compound	space group	theory	result
RbPtF6	P-1, triclinic	r2SCAN meta-GGA	magnitude of the spin contribution to the platinum magnetic moment in the presence of SOC 0.20 μ_B; total spin magnetic moment with spin-orbit coupling 0.52 μB per formula unit
YBiWO6	P-31c	r2SCAN shifted to the HSE06 gap	RI at 589 nm (polarization ⊥ c) 2.46; c-axis refractive index at 589 nm 2.41
AsTeSe	C2/m, monoclinic	r2SCAN+rVV10	density-of-states mass m_d* for holes 0.55 m₀; valence-band effective DOS at room temperature 1e+19 cm^-3; energy separation ΔE to the next valence band 0.19 eV
K3Zn2F7	I4/mmm	r2SCAN meta-GGA	m_n* parallel to the (001) plane 0.50 m₀; electron effective mass m_e* along the c direction 0.55 m₀
Ca8Ga2Ge	C2/m, monoclinic	r2SCAN meta-GGA	modulus of rigidity (G) 17.8 GPa; Young's modulus 44.0 GPa; Poisson's ratio ν 0.23; density 2.64 g/cc; K 26.2 GPa; universal anisotropy index A^U 1.5
LaCoB3O7	Cmme, orthorhombic	r2SCAN+U	average Bader charge of La 2.27 e; average Bader charge of Co 1.39 e; average Bader charge of B 2.43 e; average Bader charge of O -1.56 e
NiPtZn	Amm2	r2SCAN meta-GGA	enthalpy of formation -0.32 eV atom⁻¹
K3AgZr2Se6	C2/m, monoclinic	r2SCAN+rVV10	density of states effective mass for electrons 2.3 m₀; effective density of states at the conduction band edge at room temperature 8.5e+19 cm^-3; energy difference between the first and second conduction bands 0.07 eV; m_h 0.94 m₀; density-of-states mass m_d* for holes 2.2 m₀; valence-band effective DOS at room temperature 8.3e+19 cm^-3
C6H8N6O4	P-1	r2SCAN+rVV10	average Bader charge of C 1.01 e; average Bader charge of H 0.33 e; average Bader charge of O -0.75 e; average Bader charge of N -0.96 e
Li2IrGa	F-43m, cubic	r2SCAN meta-GGA	average volume of lithium atoms by Bader partitioning 3.1 Å^3; average volume of iridium atoms by Bader partitioning 29.6 Å^3; average volume of gallium atoms by Bader partitioning 16.5 Å^3
Mn4Co3Ru	Pmmm	r2SCAN meta-GGA	ρλ product along the least favorable axis 16.5 ×10⁻¹⁶ Ω m²; spin polarization of the current 42 %
SrCaY2S4	P2/m	r2SCAN meta-GGA	modulus of rigidity (G) 49.8 GPa; Young's modulus 123 GPa; Poisson's ratio ν 0.23; density 3.94 g/cc; K 76.1 GPa; universal anisotropy index A^U 0.87
CoNiSi4	R-3m, rhombohedral	r2SCAN meta-GGA	R at λ = 450 nm 43 %; R at λ = 550 nm 35 %; R at λ = 633 nm 30 %; R at λ = 650 nm 29 %
Ba3Pd3Zn2	Cmcm, orthorhombic	r2SCAN meta-GGA	σ_abs/V for a small spherical nanoparticle in water at λ = 400–700 nm 22 μm²/μm³; σ_abs/V for a small spherical nanoparticle in water at λ = 700–1350 nm 6.7 μm²/μm³
Na3CePu3S8	R-3m, rhombohedral	r2SCAN+rVV10	basal-plane hole effective mass 8.0 m₀
CsCaNpBr6	P-31c	r2SCAN+U	average volume per atom 43.9 Å^3/atom